Calculated properties

F-43m 3C-SiC with Be impurities filling 6.25% of the Si sites (N_Be = 3.0×10²¹ cm⁻³), non-SOC calculation, ordered array of charge-neutral dopants, undoped r2SCAN cell parameters, dopant point group -43m
functional: HSE06 on r2SCAN geometries
remark: not checked against measurements; another form is close in energy, and other methods may prefer it; unreliable, as the coarse k-mesh may polarize the carriers falsely; its carriers are neither clearly free nor bound
conduction-band-edge spin splitting ΔE_c (minority − majority): 0.015 eV